Calculated properties

compound & space group & case & method & remark & substitutional energy [eV] \\
\hline
Mo3Al2C & P4132 & Nb substituting for Mo, 1 in 12 & r2SCAN & - & -0.81 \\
δ-AuSn & - & substitutional molybdenum on the gold site (Mo_Au), 1 in 16 & PET-OMat-S (machine-learned potential) & - & 1.75 \\
La2CuAl6Si4 & R-3m & Ca substituting for La, 1 in 8 & PET-MAD-S 1.6 (machine-learned potential) & - & 0.60 \\
tetragonal Co8W & #139 & substitutional iridium on the cobalt site (Ir_Co) (next to 10 Co and 2 W), 1 in 24 & r2SCAN & - & -0.34 \\
trigonal CoHf6P2 & #157 & substitutional molybdenum on the hafnium site (Mo_Hf) (14-fold site), 1 in 18 & LDA & doubtful: it includes the strain energy of another functional's geometry & 0.39 \\
Au5In9Sn & Cm & Pd substituting for Au (site 1 of 5), 1 in 15 & PBEsol & - & -0.49 \\
TiZn & P4/mmm & Ta substituting for Ti, 1 in 16 & r2SCAN & - & 0.38 \\
tetragonal AuGa2 & #139 & substitutional cadmium on the gallium site (Cd_Ga), under -1% of biaxial strain in the (001) plane, 1 in 16 & PET-OMAD-S (machine-learned potential) & - & 0.20 \\
SnSi5 & Cmc21 & Ga substituting for Si (site 2 of 5), 1 in 30 & OFR2 & doubtful: it includes the strain energy of another functional's geometry & 0.06 \\
chi-Co3W & - & substitutional gold on the cobalt site (Au_Co), 1 in 18 & MACE-MPA-0 (machine-learned potential) & - & 1.53 \\
orthorhombic HfSiW & #62 & substitutional zinc on the tungsten site (Zn_W), 1 in 8 & PBEsol & - & 0.98 \\
MgPb4S2Se3 & Cm & In substituting for Pb (site 4 of 4), 1 in 12 & PBEsol & - & 0.54 \\
tetragonal CsIrO4Rb2 & #119 & substitutional nitrogen on the oxygen site (N_O), 1 in 16 & r2SCAN+rVV10 & - & 3.19 \\
ScZrRuIr & F-43m & W substituting for Sc, 1 in 8 & BLYP & doubtful: it includes the strain energy of another functional's geometry & 3.29 \\
orthorhombic GeSi2 & #69 & substitutional arsenic on the germanium site (As_Ge) (next to 2 Ge and 2 Si), 1 in 12 & r2SCAN+rVV10 & - & 0.34 \\
orthorhombic As4Cd2Ge & #62 & substitutional copper on the germanium site (Cu_Ge), 1 in 4 & AM05 & doubtful: it includes the strain energy of another functional's geometry & 1.50 \\